First-principles data

| Crystal | Case | Functional | Remark | per-cell infrared absorption intensity for light polarized normal to the surface [km/mol] |
|---|---|---|---|---|
| alpha-cristobalite SiO₂ (101) surface carrying 4.9 × 10¹⁴ single silanols/cm² | band of the skeletal bend at CH bonded to two C and Hf (the lower in wavenumber of 2 such; 2 modes per cell) at the reacting site after the step O-Hf(C5H5)(NMe2)(OH)* + H2O → O-Hf(C5H5)(OH)2* + HNMe2 (earlier: HfCp(NMe2)3 binds at O-H and loses NMe2 as HNMe2, then H2O replaces the grafted group's NMe2 with OH, releasing HNMe2), cell area 1.6 nm² | r2SCAN+rVV10 | not checked against measurements; the product may have lower forms | 0.3 |